Computed values

| formula | symmetry | system | theory | cell volume per atom [Å³ per atom] |
|---|---|---|---|---|
| YPd2Al | P63/mmc | +2% biaxial strain in the (0001) plane | r2SCAN-L | 19 |